First-principles data

- Al1 Ru1 (Pm-3m, No. 221), step (edge ∥ [011]) on the (100) surface (Al termination), unreconstructed, one layer high, from the vicinal (2 -1 1) surface with terraces 4.2 Å wide, third lowest-energy edge termination in PBEsol at midway chemical potentials, whose least coordinated atom is Ru with 8 neighbours, with 1 fewer Al atom per period than the crystal and its terraces would have: RPBE on rescaled PBEsol geometries (remark: such dipoles came out smaller than the few measured ones) step dipole moment per repeat unit (positive when it reduces the work function) -0.770 D
- Ni1 Si2, B step edge (close-packed, triangular microfacet) on the (111) face, fluorite structure, unreconstructed, full Si-Ni-Si trilayer termination, stoichiometric single-layer step on vicinal (553), terrace width 14.3 Å, most stable edge in PBEsol at midpoint chemical potentials, lowest-coordinated edge atom 6-fold Ni: r²SCAN+rVV10 on rescaled PBEsol geometries (remark: rough, as it depends on the slab's thickness; such dipoles came out smaller than the few measured ones) step dipole moment per repeat unit (positive when it reduces the work function) -0.129 D
- Co1 Si2, open ledge with line direction [11-2] on the (111)-oriented surface, fluorite phase, monolayer step from vicinal (375), unreconstructed 9.4 Å terraces topped by an intact Si-Co-Si triple layer, PBEsol-preferred edge termination at the middle of the chemical potential range, its most undercoordinated atom Si with 5 neighbors, 1 extra Si per repeat unit beyond bulk and terraces: LDA on rescaled PBEsol geometries (remark: such dipoles came out smaller than the few measured ones) step dipole moment per repeat unit (positive when it reduces the work function) 0.272 D
- Ru (P6_3/mmc, No. 194), step edge parallel to [1-210] (vicinal tilt toward (10-10)) between (10-11) terraces, monolayer-high step on the unreconstructed (30-32) vicinal surface, 13.4 Å wide terraces with closely spaced top two planes, PBEsol minimum-energy edge termination with 8-fold coordinated Ru as its least coordinated atom: LDA on rescaled PBEsol geometries (remark: such dipoles came out smaller than the few measured ones) step dipole moment per repeat unit (positive when it reduces the work function) 0.052 D
- Si2 W1, [001] step on the (110) surface, C11b structure, unreconstructed, one layer high, from the vicinal (530) surface with terraces 9.1 Å wide: LDA on rescaled PBEsol geometries (remark: such dipoles came out smaller than the few measured ones) step dipole moment per repeat unit (positive when it reduces the work function) -0.467 D
- Cu (Fm-3m, No. 225), {100}-microfaceted close-packed step (A step) on the (111) surface, unreconstructed, monatomic step, from vicinal (335), terrace width 8.0 Å: RPBE on rescaled PBEsol geometries (remark: such dipoles came out smaller than the few measured ones) step dipole moment per repeat unit (positive when it reduces the work function) 0.118 D
- TiN (Fm-3m), B step (close-packed, with a triangular microfacet) on the N-ended (111) surface, unreconstructed, one layer high, from the vicinal (331) surface with terraces 6.0 Å wide, lowest-energy edge termination in PBEsol at midway chemical potentials, whose least coordinated atom is N with 3 neighbours, with 0.67 fewer N atoms per period than the crystal and its terraces would have: r²SCAN+rVV10 on rescaled PBEsol geometries (remark: such dipoles came out smaller than the few measured ones) step dipole moment per repeat unit (positive when it reduces the work function) 1.544 D
- MoSi2, step along [1-11] on the (110) surface, C11b structure, unreconstructed, one layer high, from the vicinal (4 3 -1) surface with terraces 13.7 Å wide, lowest-energy edge termination in PBEsol at midway chemical potentials, whose least coordinated atom is Si with 5 neighbours, stoichiometric: DFT-PBEsol (remark: such dipoles came out smaller than the few measured ones) step dipole moment per repeat unit (positive when it reduces the work function) -0.140 D
- Al1 Ni1 (Pm-3m, No. 221), step (edge ∥ [011]) on the (100) surface (Al termination), unreconstructed, one layer high, from the vicinal (6 -1 1) surface with terraces 12.2 Å wide, second lowest-energy edge termination in PBEsol at midway chemical potentials, whose least coordinated atom is Al with 6 neighbours, stoichiometric: RPBE on rescaled PBEsol geometries (remark: such dipoles came out smaller than the few measured ones) step dipole moment per repeat unit (positive when it reduces the work function) 0.020 D
- Co (P6_3/mmc, No. 194), open ledge with line direction [1-100] on the (0001)-oriented surface, unreconstructed monolayer-high steps modeled by a (11-28) vicinal slab with 4.9 Å terraces, mean value for the two steps that alternate: DFT-PBEsol (remark: such dipoles came out smaller than the few measured ones) step dipole moment per repeat unit (positive when it reduces the work function) 0.359 D
- Ir (Fm-3m, No. 225), open ledge with line direction [11-2] on the (111)-oriented surface, unreconstructed, monatomic step, from vicinal (243), terrace width 8.1 Å: RPBE on rescaled PBEsol geometries (remark: such dipoles came out smaller than the few measured ones) step dipole moment per repeat unit (positive when it reduces the work function) 0.348 D